First-principles data

We ran G0W0@ωB97X-D3(BJ)//ωB97X-D3(BJ) on gaseous In(NH2)(NHtBu)2 (name: amidobis(tert-butylamido)indium) (remark: not checked against measurements) and found that its IE of occupied level 2, numbered from the top with degenerate levels merged is 8.5 eV, its IE of occupied level 3, numbered from the top with degenerate levels merged is 9.4 eV, its IE of occupied level 4, numbered from the top with degenerate levels merged is 10.7 eV, its IE of occupied level 5, numbered from the top with degenerate levels merged is 11.1 eV, its IE of occupied level 6, numbered from the top with degenerate levels merged is 11.9 eV and its IE of occupied level 7, numbered from the top with degenerate levels merged is 12.1 eV.
We ran HSE06 on Ni on S's site in free-standing monolayer 1T-HfS2 (remark: a hybrid suits the metal reservoir poorly; a lower bound, as the guest's own compounds aren't counted; not checked against measurements) and found that its formation energy of the neutral defect, Hf-rich, relative to face-centred cubic Ni is 1.45 eV and its formation energy of the neutral defect, S-rich, relative to face-centred cubic Ni is 4.11 eV.
We ran rev-vdW-DF2//r2SCAN+rVV10 on the ligand transfer F* + HI → I* + HF, which hands I to the added Zr atom (originally bonded to 6 F) on β-phase ZrF$_4$(100) with a single added ZrF$_4$ unit (A = 1.54 nm² per surface cell) (remark: r2SCAN+rVV10 missed its lab check on barriers) and found that its activation energy from the adsorbed state is 0.37 eV, its ΔE$_{TS}$ (relative to the separated reactants) is 0.11 eV, its reverse activation barrier relative to the adsorbed products is 0.13 eV and its overall barrier including desorption (largest rise from any state to a later one) is 0.70 eV.
We ran r²SCAN on diffusion of H through the fcc Ir lattice (remark: this method missed its lab check) and found that its activation energy for interstitial H migration is 0.30 eV.
When V_O near the interfaces of a Hf$_{0.5}$Zr$_{0.5}$O$_2$/SiO$_2$ bilayer on Si(001) (4.6 Å into the amorphous Hf0.5Zr0.5O2 from interface 2, the first interface of SiO2 with Hf0.5Zr0.5O2, at a site bonded to 2 Hf + 1 Zr) is calculated with TASK (remark: one site in one model; shallow levels aren't counted; a nearby site is lower; a lower state of another sort isn't counted; a lower structure may be missing), the thermodynamically stable charge state with the Fermi level at the Si valence band maximum is 2 e and the q(E$_F$ = E$_C$), Si is 0.00 e.
When an O atom (neighbours Ga at 1.83 Å (which has 4 O), Ga at 1.92 Å (5 O), In at 2.12 Å (6 O); 3.65 Å from the defect) at an O vacancy (charge 0; the missing O was bonded to 1 In and 2 Ga; nearest metals In at 1.2 Å, Ga at 1.6 Å, Ga at 3.2 Å, Ga at 3.3 Å and Ga at 3.4 Å) in amorphous 1:4:1 indium-gallium-zinc oxide (1 eV smearing, energy calibration from the experimental ZnO peak position) is calculated with r2SCAN with half a core hole (remark: such values missed their lab check; a learned potential made the glass; includes a lasting rearrangement of the glass), the O K-edge absorption onset at a cross section of 0.25 Mb is 531.85 eV, the center of gravity of the O K-edge absorption from 528 to 548 eV is 539.27 eV, the O K-edge NEXAFS peak position (1st of 3) is 533.6 eV, the O K-edge absorption peak energy (2nd of 3 peaks) is 535.8 eV and the energy of the 3rd of 3 absorption maxima at the oxygen K edge is 541.0 eV.
When TaI5 adsorbed on Al-terminated Al3Ta(110) precovered with 5.0 C2H5 per nm² (1.4 nm² cell) is calculated with rev-vdW-DF2 (remark: this method missed its lab check on clean surfaces), the binding energy to the surface (negative if bound) is -0.65 eV.
We ran r2SCAN+rVV10 on Si(111)-(2×2) with adatoms and rest atoms and 5.9 HCl nm⁻² adsorbed on the initially clean surface (A = 1.53 nm² per surface cell) (remark: a rebuilt layer, which a real surface needn't reach) and found that its N$_{broken}$ (back bonds, per cell) is 9.
When the reaction O-H* + O-AlMe2* → (O)2AlMe* + CH4 (later ligand exchange; following O-H* + AlMe3 → O-AlMe2* + CH4; the grafted Al is bonded to one O and one OH of the surface) on hydroxylated hexagonal La2O3(0001), with 10.0 OH per nm² (1.20 nm² cell) is calculated with HSE06-D3(BJ)//r2SCAN+rVV10 (remark: r2SCAN+rVV10 missed its lab check on barriers; may be largely strain; other bonds change too), the activation energy barrier (E$_a$) is 1.18 eV and the E$_a$,rev (from adsorbed products) is 1.25 eV.
We ran r2SCAN on r2SCAN+rVV10 geometries on a C atom (in C5HF6O2; bonded to H and 2 C) of reacted hexafluoroacetylacetone (enol) (split into C5HF6O2 (on Hf) and H (on O)) on hydroxylated (001) surface of monoclinic HfO$_2$ with 7.6 bridging OH groups per nm² (surface coverage 0.95 nm⁻²) (remark: other products may be lower) and found that its net Bader charge of the carbon atom in the ground state is 0.00 e, its net Bader charge of the core-ionized carbon atom, core-hole charge included is -1.23 e and its screening electrons gained by the adsorbate with the core hole (Bader count, which overstates charge transfer) is 0.11.
When a surface Zr atom (bonded to 6 O, and to O of the adsorbate; 0.9 Å below the adsorbate-free surface's top heavy atom; one of 2 alike) beside intact adsorbed CoCp(CO)2 on ZrO$_2$($\bar{1}$11) (monoclinic, clean surface) (surface coverage 0.75 nm⁻²) is calculated with r2SCAN on r2SCAN+rVV10 geometries (remark: less sure, as electrons probably drifted into a level that the hole pulls down), the net Bader charge of the core-ionized zirconium atom, core-hole charge included is 2.66 e.
We ran r²SCAN on the 12 Ga atoms in amorphous 4:1:1 indium-gallium-zinc oxide (defect-free, melt-quenched sample 5) (remark: such values missed their lab check; a learned potential made the glass) and found that its mean abs(C_Q) of Ga-71 over all sites is 14.1 MHz, its average absolute ⁷¹Ga NQCC (C_Q) across the 7 sites bonded to 4 O atoms is 14.1 MHz and its average absolute ⁷¹Ga NQCC (C_Q) across the 5 sites bonded to 5 O atoms is 14.2 MHz.
We ran HSE06 on interstitial Cr in Al4Sb3As (P-43m) (an ordered alloy) and found that its nearest-neighbor Cr-Al distance (charge state +2) is 2.83 Å and its nearest-neighbor Cr-Al distance (charge state +1) is 2.80 Å.
We ran r²SCAN on a near-interface H_i at the GaAs(001)/pseudomorphic Al$_{0.25}$Ga$_{0.75}$As interface (2.8 Å into the Al0.25Ga0.75As from interface 1, bonded to 1 As + 1 Ga at charge +1, bonded to 1 Al at charge -1) (remark: one site in one model; its depth differs with its charge; the same calculation in HSE06 missed its lab check) and found that its spacing of the (q/q−1) and (q+1/q) charge transition levels, U_eff = ε(q/q−1) − ε(q+1/q), at q = 0 is -0.95 eV.
We ran r²SCAN on an O atom (bonded to 2 In and 1 Ga at 1.81 to 2.14 Å) in amorphous 1:3:6 indium-gallium-zinc oxide (defect-free, melt-quenched sample 8) (remark: such values missed their lab check; a learned potential made the glass) and found that its ¹⁷O NMR quadrupolar coupling parameter C_Q is 3.93 MHz and its asymmetry parameter η of the electric field gradient tensor is 0.29.
When a single Pt adatom on Ni(111) under 1.5% of biaxial tension is calculated with RPBE (remark: not checked against measurements; the adatom is metastable, as it's lower once it enters or rearranges the surface), the hopping barrier along the easiest diffusion direction is 0.083 eV.